First-principles data

| Crystal | Symmetry | Case | Method | Remark | Result |
|---|---|---|---|---|---|
| CsCdIrBr6 | P312 | - | r2SCAN+rVV10 shifted to the HSE06 gap | - | onset of direct absorption at 1 per μm 3.49 eV; theoretical onset above band gap 0.07 eV; onset of direct absorption at 10 per μm 3.65 eV; direct absorption at 589 nm 0.00 per μm; efficiency of an ideal solar cell 0.5 μm thick by direct absorption 1.3 % |
| Ta4Nb4W | I4/mmm | - | r2SCAN | metallic, and in good metals electrons carry most of the heat | bulk over shear modulus 3.62; longitudinal sound speed 4.54 km/s; transverse sound speed 2.04 km/s; mean sound speed 2.30 km/s; Debye temperature 263 K; minimum lattice thermal conductivity 0.71 W/(m K) |
| LaYAuZn | P4mm | - | r2SCAN | - | mean Bader basin volume (La) 24.5 Å³; mean Bader basin volume (Y) 16.4 Å³; mean Bader basin volume (Au) 31.0 Å³; mean Bader basin volume (Zn) 26.7 Å³ |
| hexagonal Mn3Ga | - | - | r2SCAN | - | wavelength (dip in reflectance) 480 nm; reflectance (dip in reflectance) 43 % |
| Tl2HAsO4 | P1 | - | r2SCAN shifted to the HSE06 gap | - | onset of direct absorption at 1 per μm 4.26 eV; theoretical onset above band gap 0.73 eV; onset of direct absorption at 10 per μm 4.47 eV; direct absorption at 589 nm 0.00 per μm; efficiency of an ideal solar cell 0.5 μm thick by direct absorption 0.0 % |
| La3OS3 | Pnma | - | r2SCAN | - | theoretical least direct gap 0.29 eV |
| EuCu6P2 | P4/mmm | 151Eu nuclear gamma resonance (NGR) spectrum | r2SCAN | - | isomer shift against EuF3 (Eu) -9.7 mm/s; quadrupole coupling (Eu) -0.32 mm/s; field gradient Vzz (Eu) -0.26 ×10²¹ V/m²; field gradient's asymmetry (Eu) 0.00 |
| CuBe2GaTe4 | I-42m | - | r2SCAN+rVV10 | - | electrons per atom (filled shells, Cu 3d) 9.8; band centre from the valence band top (filled shells, Cu 3d) -2.14 eV; electrons per atom (filled shells, Ga 4s) 1.2; band centre from the valence band top (filled shells, Ga 4s) -7.36 eV; electrons per atom (filled shells, Ga 4p) 1.9; electrons per atom (filled shells, Te 5s) 1.6 |
| MgHfWO6 | P42nm | - | r2SCAN | - | mean Bader basin volume (Mg) 4.7 Å³; mean Bader basin volume (Hf) 9.9 Å³; mean Bader basin volume (W) 8.5 Å³; mean Bader basin volume (O) 13.4 Å³ |
| Rb2Sc2As2O | I4/mmm | - | r2SCAN+rVV10 | - | mean Bader basin volume (Rb) 28.4 Å³; mean Bader basin volume (Sc) 10.6 Å³; mean Bader basin volume (As) 37.9 Å³; mean Bader basin volume (O) 14.6 Å³ |
| Cs2C3HO3N3·2H2O | Imm2 | - | r2SCAN | - | elastic constant (C11) 25.0 GPa; elastic constant (C12) 17.6 GPa; elastic constant (C13) 8.9 GPa; elastic constant (C22) 40.8 GPa; elastic constant (C23) 11.4 GPa; elastic constant (C33) 79.2 GPa |
| ordered Sr0.25Ca0.75SnO3 | Pm | - | r2SCAN | - | energy of formation -2.49 eV/atom |
| Ca2(Se2O5)(SeO3) | P-1 | - | r2SCAN | - | mean Bader charge (Ca) 1.66 e; mean Bader charge (Se) 2.05 e; mean Bader charge (O) -1.18 e |
| Rb2Lu2(Te4O10)(TeO3)2 | P-1 | - | r2SCAN | - | mean Bader charge (Rb) 0.90 e; mean Bader charge (Lu) 2.27 e; mean Bader charge (Te) 2.32 e; mean Bader charge (O) -1.27 e |
| LaAgHg | P-6m2 | - | r2SCAN | - | colour CIELAB (L*) 83; colour CIELAB (a*) 5; colour CIELAB (b*) 13; colour CIELAB (C*) 14 |
| La2Ni3RhP4 | P-4m2 | - | r2SCAN | - | band centre from the Fermi level (filled shells, Rh 4d) -3.17 eV; electrons per atom (filled shells, P 3p) 3.6; band centre from the Fermi level (filled shells, P 3p) -4.39 eV |
| C3S2Cl4 | P21/c | - | r2SCAN+rVV10 | - | mean electron mass 3.00 m_e |
| LiScGe | P-62m | - | r2SCAN | - | nearest neighbours (Li–Ge) 2.56 Å; nearest neighbours (Sc–Ge) 2.84 Å |
| La4Ga2N | I4/mmm | - | r2SCAN | - | absorption of a small sphere in water (400 to 700 nm) 20 μm²/μm³; absorption of a small sphere in water (700 to 1350 nm) 5.4 μm²/μm³ |
| beta-YbAlB4 | - | - | r2SCAN | - | resistivity times mean free path along worst axis 35.3 ×10⁻¹⁶ Ω m² |
| LaAuO2 | P63/mmc | - | r2SCAN | - | theoretical band gap 2.88 eV |
| Li2CaP2O7 | R32 | - | r2SCAN | - | quadrupole coupling size (Ca) 2.46 MHz; highest NQR line (Ca) 0.527 MHz; field gradient Vzz (P) 6.52 ×10²¹ V/m²; field gradient's asymmetry (P) 0.00 |
| Rb2Cd2Te2S | C2/m | - | r2SCAN+rVV10 shifted to the HSE06 gap | - | refractive index at 589 nm (at 4° from c) 2.46; refractive index at 589 nm (nearly perpendicular to the bc plane) 2.52; refractive index at 589 nm (along b) 2.64 |
| Mn3PS8 | R-3m | - | r2SCAN+rVV10 | Some of its fitted couplings may be false, so none of these values can be relied on | Neel temperature 278 K; mean field temperature 465 K; Curie Weiss temperature 442 K; magnon bandwidth 155 meV; fastest magnon speed 6.4 km/s; slowest magnon speed 1.9 km/s |